Task: estimate the r2SCAN meta-GGA result for S on N's site in β-Si3N4 (P63/m) (in its lowest form at each charge) (remark: a doubtful state; not checked against measurements).
Answer: relaxation volume (charge -1, Fermi level at the valence band top) 10.3 Å³, relaxation volume (charge -1, Fermi level at the conduction band bottom) 8.0 Å³, slope of the formation energy with tensile biaxial strain in the (001) plane (charge -1, Fermi level at the valence band top) -386 meV/%, slope of the formation energy with tensile strain under uniaxial stress along [100] (charge -1, Fermi level at the valence band top, minimum over orientations) -181 meV/% and slope of the formation energy with tensile strain under uniaxial stress along [100] (charge -1, Fermi level at the valence band top, maximum over orientations) -52 meV/%

Q: What does DD-r2SCAN give for Y_Ge in rutile GeO2 (P42/mnm, no. 136) (in its lowest form at each charge) (remark: not checked against measurements)?
A: The relaxation volume (charge -1, Fermi level at the valence band top) is 16.4 Å³, the relaxation volume (charge -1, Fermi level at the conduction band bottom) is 8.0 Å³, the slope of the formation energy with tensile biaxial strain in the (001) plane (charge -1, Fermi level at the valence band top) is -298 meV/% and the slope of the formation energy with tensile strain under uniaxial stress along [100] (charge -1, Fermi level at the valence band top) is -78 meV/%.

Task: estimate the HSE06 hybrid DFT result for B on C's site in 4H-SiC (P63mc) (in its lowest form at each charge) (remark: not checked against measurements).
Answer: relaxation volume (charge -1, Fermi level at the valence band top) 5.2 Å³, relaxation volume (charge -1, Fermi level at the conduction band bottom) 4.9 Å³, slope of the formation energy with tensile biaxial strain in the (001) plane (charge -1, Fermi level at the valence band top) -105 meV/% and slope of the formation energy with tensile strain under uniaxial stress along [100] (charge -1, Fermi level at the valence band top) -41 meV/%

Q: What does DFT (PBEsol) give for Hf on Ti's site in C54 TiSi2 (Fddd) (remark: not checked against measurements)?
A: The relaxation volume is 6.2 Å³, the slope of the formation energy with tensile biaxial strain in the (001) plane is -95 meV/% and the slope of the formation energy with tensile strain under uniaxial stress along [100] is -46 meV/%.

Q: What does DFT (PBEsol) give for Cu_i in MgO (in the lowest form on its migration path) (remark: not checked against measurements)?
A: The relaxation volume (charge +1, Fermi level at the valence band top) is 21.1 Å³ and the relaxation volume (charge +1, Fermi level at the conduction band bottom) is 30.8 Å³.

Task: estimate the DFT (PBEsol) result for V_Al in Al (remark: this method missed its lab check).
Answer: relaxation volume -5.3 Å³, slope of the formation energy with tensile biaxial strain in the (111) plane 30 meV/% and slope of the formation energy with tensile strain under uniaxial stress along [100] 8 meV/%

Q: What does HSE06 hybrid DFT give for Mg_i in zincblende Si0.5Ge0.5 (F-43m, no. 216) (an ordered alloy, in the lowest form on its migration path) (remark: not checked against measurements)?
A: The relaxation volume (charge +2, Fermi level at the valence band top) is 16.1 Å³ and the relaxation volume (charge +2, Fermi level at the conduction band bottom) is 10.5 Å³.

Task: estimate the DFT (PBEsol) result for Ir_Au in Au (remark: this method missed its lab check).
Answer: relaxation volume -3.2 Å³, slope of the formation energy with tensile biaxial strain in the (111) plane 21 meV/% and slope of the formation energy with tensile strain under uniaxial stress along [100] 3 meV/%